With HISS, we obtain for orthorhombic Ga₂PtIrLa (space group Cmme, no. 67) a density of states within about 0.4 eV of the Fermi level of 0.370 states/eV per atom.

With optB88-vdW, we obtain for trigonal MoWV₂S₈ (space group P3m1, no. 156) a density of states within about 0.4 eV of the Fermi level of 0.261 states/eV per atom, a spin polarisation near the Fermi level of -26.49 % and a largest spin moment on one atom of 0.784 μB.